Calculated properties

Cr3Ta3C4 in P-3m1 (at 5 GPa) was studied in r2SCAN+rVV10, where its net moment equals 0.55 μB/atom.

Within DFT (PBE), FeMn2PtNi4 in P4mm, #99 is found to have a net moment of 1.57 μB/atom.

Within DFT (r2SCAN), MnTiO2Br2 in Pmm2, #25 (uniaxial [100] strain of +2%) is found to have a net moment of 0.83 μB/atom.

Fe2Ni5 in R-3m, #166 ((11-20) in-plane biaxial strain of +1.5%, no out-of-plane cell relaxation) was studied in DFT (PBEsol), where its net moment equals 1.16 μB/atom.

Within DFT (PBE), RuCo11 in Pmm2 (-3% biaxial strain in the (001) plane) is found to have a net moment of 1.40 μB/atom.

Within DFT (PBEsol), NiMn in R-3m, #166 is found to have a net moment of 0.00 μB/atom.

TiRhCoAl in Pmmm, #47 was studied in DFT (PBEsol), where its net moment equals 0.15 μB/atom.

MnFeGe2 in P21, #4 was studied in DFT-LDA, where its net moment equals 0.74 μB/atom.

VMoSe4 in P-6m2, #187 was studied in DFT-LDA, where its net moment equals 0.13 μB/atom.

CrTiNbN3 in P3m1, #156 was studied in optB88-vdW, where its net moment equals 0.38 μB/atom.

Within DFT (PBEsol), PtPdNi2 in C2/m, #12 is found to have a net moment of 0.52 μB/atom.

V2SSe2 in P-3m1 was studied in DFT-LDA, where its net moment equals 0.80 μB/atom.